Simulation summary

Crystal	Space group	Theory	Result
Ba3Ca5	R-3m	r²SCAN	Ca–Ca nearest-neighbor distance 3.97 Å; Ba–Ba nearest-neighbor distance 4.15 Å
Ra2AmSbO6	R-3m	r²SCAN	NN Sb–O separation 2.01 Å; NN Am–O separation 2.32 Å; NN Ra–O separation 3.05 Å
BaTiPt intermetallic	P4/nmm	r²SCAN	NN Ti–Pt separation 2.57 Å; NN Ba–Ti separation 3.54 Å
platinum titanium selenide PtTi2Se6	C2/m	r2SCAN+rVV10	NN Pt–Se separation 2.51 Å; NN Ti–Se separation 2.54 Å
yttrium tungsten boride YWB3	P2_1/m	r²SCAN	B–B nearest-neighbor distance 1.79 Å; NN W–B separation 2.29 Å; NN Y–B separation 2.63 Å
CaCoSi2	P21/m	r²SCAN	NN Co–Si separation 2.25 Å; NN Ca–Si separation 2.93 Å
potassium sodium scandium bromide KNa2ScBr6	R3	r2SCAN+rVV10	NN Sc–Br separation 2.66 Å; NN Na–Br separation 2.86 Å; NN K–Br separation 3.13 Å
Ba2Mg3AuSn4	P-4m2	r²SCAN	NN Mg–Sn separation 2.83 Å; NN Au–Sn separation 2.87 Å; NN Ba–Sn separation 3.68 Å
scandium iridium zinc boride Sc2Ir5ZnB2	P4/mbm	r²SCAN	NN Ir–B separation 2.17 Å; NN Ir–Zn separation 2.61 Å; NN Sc–B separation 2.61 Å
La6BiAs2Se3	C2/m	r2SCAN+rVV10	NN La–Se separation 3.03 Å; NN La–As separation 3.04 Å; NN La–Bi separation 3.19 Å
Au7Zn2Al intermetallic	P3m1	r²SCAN	NN Au–Zn separation 2.54 Å; NN Au–Al separation 2.59 Å; Au–Au nearest-neighbor distance 2.81 Å
Ce2SiO4Te	Pbcm	r2SCAN+U	NN Si–O separation 1.63 Å; NN Ce–O separation 2.50 Å; NN Ce–Te separation 3.22 Å
barium aluminum antimonide Ba3Al2Sb4	Pnma	r2SCAN+rVV10	NN Al–Sb separation 2.68 Å; NN Ba–Sb separation 3.41 Å
rubidium lithium protactinium sulfide Rb3LiPa3S8	R-3m	r2SCAN+rVV10	NN Pa–S separation 2.72 Å; NN Li–S separation 2.82 Å; NN Rb–S separation 3.28 Å
CoSbAs	P2_1/c	r²SCAN	NN Co–As separation 2.32 Å; NN Co–Sb separation 2.56 Å
Pb3As2Te6	R-3m	r2SCAN+rVV10	NN As–Te separation 2.88 Å; NN Pb–Te separation 3.20 Å
Zr2V3Ni intermetallic	R-3m	r²SCAN	V–V nearest-neighbor distance 2.53 Å; NN V–Ni separation 2.60 Å; NN Zr–Ni separation 2.97 Å
ScPt3Al2	P63/mmc	r²SCAN	NN Pt–Al separation 2.54 Å; NN Sc–Pt separation 2.85 Å
Ba2BiGaO6	Fm-3m	r²SCAN	NN Ga–O separation 2.01 Å; NN Bi–O separation 2.11 Å; NN Ba–O separation 2.91 Å
MnInBr2Cl	P2_1/m	r2SCAN+U+rVV10	NN Mn–Cl separation 2.47 Å; NN Mn–Br separation 2.67 Å; NN In–Cl separation 2.98 Å
Ca6ThTe8	Fm-3m	r2SCAN+rVV10	NN Th–Te separation 3.15 Å; NN Ca–Te separation 3.17 Å
Mg2TiIr5B2	P4/mbm	r²SCAN	NN Ir–B separation 2.17 Å; NN Ti–Ir separation 2.61 Å; NN Mg–B separation 2.66 Å
SrLaNiRuO6	Pc	r2SCAN+U	NN Ru–O separation 1.95 Å; NN Ni–O separation 2.04 Å; NN La–O separation 2.43 Å; NN Sr–O separation 2.49 Å
Ti2VAl intermetallic	Cmcm	r²SCAN	NN Ti–Al separation 2.72 Å; NN Ti–V separation 2.74 Å